DFT results

Formula	System	Method	Remark	Thermodynamic charge transition level ε(-1/-2) referenced to the GaN valence band maximum [eV]	Thermodynamic charge transition level ε(-2/-3) referenced to the GaN valence band maximum [eV]
an N vacancy near the interface of SiO2 on GaN(1-100)	0.5 Å into the GaN from interface 1	HSE06	one site in one model; one charge is only metastable; this method missed its lab check	4.13	4.66